1. gas-phase reaction AlMe2(NEtMe) → AlHMe2 + MeN=CHMe: ωB97M(2)//PBE0-D3(BJ) (remark: not checked against measurements) ΔH_298K for the reaction 167.5 kJ/mol
2. gas-phase reaction RhHBr2 → RhBr + HBr: r2SCAN-D4//PBE0-D3(BJ) (remark: not checked against measurements; a ground state's spin is unsure; spin-orbit coupling is treated only roughly; the program warned about an electronic state) ΔH_298K for the reaction 159.5 kJ/mol